DFT results

Formula & System & Method & Remark & Change in vacuum level on surface modification, aligned to the potential in the slab interior [eV] \\
\hline
AlN(0001) with 75% of the surface Al atoms terminated by NH2 and 25% by NH3, after replacement of 1.0 NH2/nm² with F & 1.00 nm² supercell & rev-vdW-DF2//r2SCAN+rVV10 & the polar slab has an unscreened field & 0.36 \\
initially pristine wurtzite ZnO(10-10) with HBr adsorbed at 3.0 nm⁻² & 1.34 nm² supercell & RPBE//r2SCAN+rVV10 & - & 0.43 \\
hydroxylated m-HfO2 (-111) surface, terminal OH density 2.3 nm⁻² and bridging OH density 2.3 nm⁻², following replacement of 1.5 OH nm⁻² by Cl & 1.31 nm² supercell & HSE06//r2SCAN+rVV10 & - & 0.07 \\
Si0.5Ge0.5(100)-(2×1) with one H per dimer atom, after substituting Br for 0.8 H per nm² & 1.23 nm² supercell & r2SCAN+rVV10 & one random arrangement of the alloy; this method missed its lab check on level shifts & 0.19 \\
fluorine-covered MgO(111) starting from 13.1 bridge-bonded F per nm², after 6.6 substitutions per nm² of one O by 2 F & 0.92 nm² supercell & HSE06//r2SCAN+rVV10 & a rebuilt layer, which a real surface needn't reach & 0.50 \\
initially bare amorphous Al2O3, after replacing 7.2 O per nm² by 2 Cl each & 1.11 nm² cell & r2SCAN+rVV10 & a rebuilt layer, which a real surface needn't reach; one patch of a glass that a learned potential made & 1.84 \\
initially bare bixbyite In2O3(111), after replacing 6.8 O per nm² by S & 1.78 nm² supercell & RPBE//r2SCAN+rVV10 & - & 1.05 \\
clean rutile TiO2(110) surface after O → 2 Cl exchange at 2.6 O sites per nm² & 1.15 nm² supercell & r2SCAN+rVV10 & a rebuilt layer, which a real surface needn't reach; sensitive to the slab's thickness & 0.92 \\
(2×1) Si(100) with H on every dimer atom, one each, after 0.8 nm⁻² of the H is displaced by Br & 1.18 nm² supercell & r2SCAN+rVV10 & this method missed its lab check on level shifts & 0.21 \\
rearranged bare β-Ga2O3(010) after hydrogen adsorption to a coverage of 20.4 nm⁻² & 1.37 nm² supercell & rev-vdW-DF2//r2SCAN+rVV10 & a rebuilt layer, which a real surface needn't reach & -1.38 \\
GaAs (110) surface, bare before adsorption, with 8.9 × 10¹⁴ Cl atoms/cm² adsorbed & 1.35 nm² supercell & rev-vdW-DF2//r2SCAN+rVV10 & a rebuilt layer, which a real surface needn't reach; r2SCAN+rVV10 missed its lab check on level shifts & 0.95 \\
InGaZnO4 (amorphous, OH-terminated, rearranged) with F substituted for OH at an areal density of 6.9 nm⁻² & 1.16 nm² supercell & RPBE//r2SCAN+rVV10 & one patch of a glass that a learned potential made & 1.68 \\
monolayer MoS2 with Cl_S substitutions at a density of 5.7 nm⁻² & 1.40 nm² supercell & r2SCAN+rVV10 & a rebuilt layer, which a real surface needn't reach & -0.66 \\
initially clean Ge(100)-p(2×2) with buckled dimers after adsorption of 6.3 HBr molecules per nm² & 1.28 nm² supercell & r2SCAN+rVV10 & a rebuilt layer, which a real surface needn't reach; this method missed its lab check on level shifts & 0.91 \\
β-phase Si3N4(0001) with 6.0 nm⁻² NH2 and 6.0 nm⁻² NH, with 4.0 nm⁻² NH2 exchanged for Br & 1.50 nm² supercell & RPBE//r2SCAN+rVV10 & - & 1.61 \\
OH-terminated 4H-SiC(0001) (one OH per surface Si) with 6.1 OH/nm² replaced by F & 0.98 nm² supercell & rev-vdW-DF2//r2SCAN+rVV10 & on the hexagonally stacked one of this polytype's two terraces; r2SCAN+rVV10 missed its lab check on level shifts; the starting surface has a lower form & 0.83 \\
initially bare GaN(10-10), after replacing 1.0 N per nm² by 3 Cl each & 0.99 nm² cell & RPBE//r2SCAN+rVV10 & - & 1.20 \\
fluorinated (110) surface of rutile SnO2, with initial terminal and bridging F coverages of 4.7 and 4.7 nm⁻², respectively, after substituting 2 F for each of 3.1 O per nm² & 1.29 nm² supercell & r2SCAN+rVV10 & a rebuilt layer, which a real surface needn't reach; sensitive to the slab's thickness & 0.81 \\
F-terminated α-cristobalite SiO2(101) surface (4.9 F/nm²) after replacement of 3.7 O atoms per nm² with 2 F each & 1.63 nm² supercell & HSE06//r2SCAN+rVV10 & - & 0.13 \\